First-principles data

PBEsol ΔSCF on r²SCAN+rVV10 geometries gives a surface Zr atom (bonded to 6 O, and to N of the adsorbate; 1.0 Å below the adsorbate-free surface's top heavy atom) beside the adsorbed product of the step O-H* + O-Hf(C5H5)(NMe2)2* → (O)2Hf(C5H5)(NMe2)* + HNMe2 (earlier: HfCp(NMe2)3 binds at O-H and loses NMe2 as HNMe2) on hydroxylated m-ZrO2(001) at a bridging OH coverage of 7.5 nm⁻² (adsorbate coverage of 0.93 per nm²) (remark: its lab check passed, but had no case like this; its calibration, in a metal, may not carry over; the product may have lower forms; less sure for a transition metal in a compound) an EB(Zr 3d5/2) (adsorbate-free surface E_vac = 0, calibrated to one experimental line) of 186.15 eV.